[r2SCAN-D4//ωB97X-D3(BJ)] F⁺ fragment ion production via e⁻ + RuO2F → RuO2 + F⁺ + 2e⁻ in the gas phase (remark: not checked against measurements): reaction threshold energy from thermochemistry at 0 K = 22.22 eV
[r2SCAN-D4//ωB97X-D3(BJ)] the gas-phase ion-pair formation e⁻ + FeOBr → FeO⁺ + Br⁻ + e⁻ (remark: not checked against measurements): reaction threshold energy from thermochemistry at 0 K = 8.85 eV
[CCSD(T)//ωB97X-D3(BJ)] gas-phase dissociative ionization e⁻ + HNEtMe → NHEt + CH3⁺ + 2 e⁻, parent molecule: ethylmethylamine: reaction threshold energy from thermochemistry at 0 K = 13.22 eV
[r2SCAN-D4//ωB97X-D3(BJ)] gas-phase dissociative ionization e⁻ + Mg(OMe) → Mg + OCH3⁺ (rearranged) + 2 e⁻ (remark: not checked against measurements): reaction threshold energy from thermochemistry at 0 K = 10.01 eV
[ωB97M-V//ωB97X-D3(BJ)] gas-phase dissociative ionization e⁻ + AlMe(nBu) → Al(nBu) + CH3⁺ + 2 e⁻ (remark: not checked against measurements): reaction threshold energy from thermochemistry at 0 K = 11.57 eV
[ωB97M-V//ωB97X-D3(BJ)] gas-phase dissociative electron attachment e⁻ + TaF4(OiPr) → TaF3(OiPr) + F⁻ (remark: not checked against measurements): reaction threshold energy from thermochemistry at 0 K = 2.71 eV
[r2SCAN-D4//ωB97X-D3(BJ)] gas-phase ion-pair formation e⁻ + Zr(OMe)4(CO) → Zr(OMe)3(CO)⁺ + OCH3⁻ + e⁻ (remark: not checked against measurements): reaction threshold energy from thermochemistry at 0 K = 8.23 eV
[CCSD(T)//ωB97X-D3(BJ)] Cl⁺ fragment ion production via e⁻ + WCl2(NH2) → WCl(NH2) + Cl⁺ + 2e⁻ in the gas phase (remark: not checked against measurements; a ground state's spin is unsure): reaction threshold energy from thermochemistry at 0 K = 17.44 eV